First-principles data

LaYbAl2O6 (space group P-3m1); PBEsol; density 6.268 g/cm³; mean distance to the nearest neighbour 1.938 Å; lattice constant a 3.531 Å; lattice constant c 11.33 Å; mean distance from the La site to its 6 nearest neighbours 2.346 Å
MgZn2-type Be2Cr, -2.4% biaxial strain in the (10-10) plane; r2SCAN (remark: doubtful); calculated band gap 0.00 eV
Mg2CdZnTe4 (space group P3m1, trigonal), P3m1 order with 20% unlike pairs; LDA; volume 31.7 Å³/atom
Ga2B3As5 (space group R3m, rhombohedral); PET-MAD-S 1.6 (machine-learned potential); formation energy -0.05 eV/atom
zinc silicon nitride (space group R3m, rhombohedral); PBE0; calculated band gap 2.74 eV
W5MoN6 (space group P-6m2, hexagonal), at 20 GPa; LDA; volume 9.5 Å³/atom
SnPtS2Se2 (space group P3m1, trigonal), +2.25% shear strain between [11-20] and [0001]; PBE+D3(BJ); energy relative to the unstrained cell 0.545 meV/atom; shear stress 0.359 GPa
Pb4SnSeTe4 (space group Imm2), +2.4% uniaxial strain along [001], other dimensions held; PBE; mean electron effective mass 0.15 m_e
Ru4Ni4Ge3Si5 (space group Pm, monoclinic); PBEsol; mean distance from the Ru site to its first shell of neighbours 2.505 Å
Ti4ZrN5 (space group R-3m, rhombohedral); PBEsol; density of states within about 0.2 eV of the Fermi level 0.399 states/eV per atom
AlIn5SbAs5 (space group Pm, monoclinic); MACE-MPA-0 (machine-learned potential); bulk modulus 51 GPa
Ge5SnN8 (space group Pm, monoclinic); PET-MAD-S 1.6 (machine-learned potential); shear modulus (Hill average) 67.48 GPa; Young's modulus (Hill average) 177.3 GPa